Task: estimate the r2SCAN result for the F–F complex (F$_{i}$–F$_{i}$) in monoclinic HfO$_2$ (in the q = -2 charge state) (remark: such values missed their lab check, which had only other elements; the frozen core may make Hf's shifts 10 to 20% too large).
Answer: initial-state Hf 4f core-level shift (CLS) in binding energy vs. pristine bulk, mean over 2 atoms 3.3 Å from the defect centre -0.36 eV, initial-state Hf 4f core-level shift (CLS) in binding energy vs. pristine bulk, mean over 2 atoms 5.0 Å from the defect centre -0.06 eV and initial-state Hf 4f core-level shift (CLS) in binding energy vs. pristine bulk, mean over 2 atoms 5.2 Å from the defect centre -0.12 eV